First-principles data

## Sn4Ge8SeS3Te8 (P3m1)
PBE0 results
remark: doubtful: it includes the strain energy of another functional's geometry
excess enthalpy over a mechanical mixture of P3m1 SnGe2SeTe2 and P3m1 SnGe2STe2: 0.421 meV per atom